Compound  Case  Method  Remark  log10 of the equilibrium fractional coverage by the intact molecule at 250 °C, ignoring reactions
amorphous SiO2 with 4.1 OH per nm²  tricarbonyl(trimethylenemethane)ruthenium adsorbed on a full inhibitor layer of HCOOH (bound by HCOOH + OH* → CHO2* + H2O; 4.1 per nm²), less one molecule per cell,, 1.45 nm² cell, gas at 10 Pa  transition-state theory on rev-vdW-DF2//r2SCAN+rVV10  not checked against measurements; one patch of a glass that a learned potential made; the slab has a lower form; with estimated vibrations  -10.0
a-Si3N4 slab terminated by NH2 (4.3 nm⁻²) and NH (4.3 nm⁻²)  dimethylbis(methylcyclopentadienyl)hafnium adsorbed on a full inhibitor layer of acetic acid (bound by AcOH + NH2* → C2H3O2* + NH3; 4.3 per nm²), at a gas pressure of 10 Pa, in a 1.16 nm² simulation cell  transition-state theory on ωB97M-V//r2SCAN+rVV10  not checked against measurements; one patch of a glass that a learned potential made; the slab has a lower form; with estimated vibrations  -5.0